{"formula": "CH3CH(CH3)NH2 adsorbed on Al/Cu-terminated θ-CuAl2(101)", "xc": "RPBE//rev-vdW-DF2", "remark": "the same calculation in rev-vdW-DF2 missed its lab check", "energy of adsorption (negative = exothermic) [eV]": -0.51, "formation energy referenced to gas-phase CH4, NH3 and H2 [eV]": 2.05}
{"formula": "Ta(NtBu)(NEt2)3 adsorbed on bare In0.5Ga0.5As(110)", "case": "molecular adsorbate, areal density 0.51 nm⁻²", "xc": "ωB97M-V//r²SCAN+rVV10", "remark": "the same calculation in r2SCAN+rVV10 missed its lab check; the alloy is an ordered stand-in", "adsorption energy, defined as E(adsorbate/surface) − E(surface) − E(free adsorbate) [eV]": -1.73}
{"formula": "Hdmap adsorbed on Al/Cu-terminated η2-CuAl(001) (axes b < c < a)", "case": "Hdmap: 1-dimethylamino-2-propanol", "xc": "r²SCAN+rVV10//rev-vdW-DF2", "remark": "the same calculation in rev-vdW-DF2 missed its lab check", "energy of adsorption (negative = exothermic) [eV]": -1.68, "formation energy relative to CH4(g), H2O(g), NH3(g) and H2(g) [eV]": 3.40}
{"formula": "BCl3 on β-Si3N4(0001) with 6.0 Si-H and 6.0 NH per nm²", "case": "molecular adsorbate, areal density 0.67 nm⁻²", "xc": "rev-vdW-DF2//r²SCAN+rVV10", "remark": "not checked against measurements", "adsorption energy, defined as E(adsorbate/surface) − E(surface) − E(free adsorbate) [eV]": -0.52}
{"formula": "AlMe2(OiPr) adsorbed on GaN(0001), with NH2 on three in four of the top Ga atoms and NH3 on the rest", "case": "molecular adsorbate, areal density 0.95 nm⁻²", "xc": "RPBE-D3//r²SCAN+rVV10", "remark": "not checked against measurements; the slab has an unscreened polarization field; counts from the monomer, though the vapour can be largely dimers", "adsorption energy, defined as E(adsorbate/surface) − E(surface) − E(free adsorbate) [eV]": -1.28}
{"formula": "Ru(C6H6)(chd) adsorbed on Al-terminated RuAl(100) precovered with 4.3 C2H5 per nm²", "case": "1.61 nm² cell, chd: 1,3-cyclohexadiene", "xc": "r²SCAN+rVV10//rev-vdW-DF2", "remark": "the same calculation in rev-vdW-DF2 missed its lab check on clean surfaces", "energy of adsorption (negative = exothermic) [eV]": -0.65, "change in E_ads with respect to the pristine surface (positive = less strongly bound) [eV]": 0.03}
{"formula": "SiH2I2 adsorbed on Si-terminated MnP-type RhSi(011) (axes b < a < c) precovered with 15.2 F per nm²", "case": "1.58 nm² cell", "xc": "rev-vdW-DF2", "remark": "this method missed its lab check on clean surfaces; the surface itself rearranges; the layer rearranges into a lower form than its reference; an adsorbed state may be short-lived; the layer has a lower arrangement that the search missed; may include a further rebuilding of the surface; the layer is metastable", "energy of adsorption (negative = exothermic) [eV]": -0.40}
{"formula": "SiHCl3/Si-terminated TaSi2(10-12) with an Br precoverage of 7.9 nm⁻²", "case": "supercell area of 1.53 nm²", "xc": "rev-vdW-DF2", "remark": "this method missed its lab check on clean surfaces; the surface itself rearranges; the layer has a lower arrangement that the search missed; may include a further rebuilding of the surface", "energy of adsorption (negative = exothermic) [eV]": -0.34}
{"formula": "CH3 adsorbed on Co/Si-terminated CoSi(100) precovered with 1.9 (Cp) per nm²", "case": "1.56 nm² cell", "xc": "rev-vdW-DF2", "remark": "this method missed its lab check on clean surfaces", "energy of adsorption (negative = exothermic) [eV]": -2.23}
{"formula": "Sn(NMe2)4 adsorbed on fluorinated bixbyite Y2O3(111), with 3.1 bridging F per nm²", "case": "coverage 0.52 per nm², intact", "xc": "rev-vdW-DF2//r²SCAN+rVV10", "remark": "not checked against measurements", "adsorption energy, defined as E(adsorbate/surface) − E(surface) − E(free adsorbate) [eV]": -1.88}
{"formula": "chd adsorbed on Mo(110) precovered with 2.3 acac per nm²", "case": "1.75 nm² cell, acac: acetylacetonate, chd: 1,3-cyclohexadiene", "xc": "r²SCAN+rVV10//rev-vdW-DF2", "remark": "the same calculation in rev-vdW-DF2 missed its lab check on clean surfaces; the layer has a lower arrangement that the search missed", "energy of adsorption (negative = exothermic) [eV]": -1.95}
{"formula": "GaMe3 adsorbed on Si(111), with one F on each top Si atom", "case": "coverage 0.87 per nm², intact", "xc": "RPBE-D3//r²SCAN+rVV10", "remark": "not checked against measurements; an idealized termination", "adsorption energy, defined as E(adsorbate/surface) − E(surface) − E(free adsorbate) [eV]": -0.28}